| formula | symmetry | theory | result |
|---|---|---|---|
| LiNbIrIn | F-43m | r²SCAN shifted to the HSE06 gap | α at 589 nm (direct transitions only) 74 per μm; ideal solar cell efficiency for a 0.5 μm thick absorber with direct absorption only 18.2 % |
| Cu6Zn8Si | R-3 | r2SCAN | ωp 5.79 eV; Fermi velocity vF (rms) 8.60 ×10⁵ m/s; ρ0λ product 13.7 ×10⁻¹⁶ Ω m²; ωp,min 4.95 eV; Drude plasma energy (maximum over directions) 6.17 eV; product of resistivity and electron mean free path along the most favourable axis 12.6 ×10⁻¹⁶ Ω m² |
| Ce5YN6 | C2/m | r2SCAN | electric field gradient Vzz at Y 0.28 ×10²¹ V/m²; η of the EFG at Y 0.09 |
| Tl5Mg3Br12 | P-62m | r²SCAN+rVV10 | electric field gradient Vzz at Mg -0.25 ×10²¹ V/m²; η of the EFG at Mg 0.40; magnitude of e²qQ/h at the Mg site 1.20 MHz; position of the highest-frequency peak in the magnesium NQR spectrum 0.350 MHz |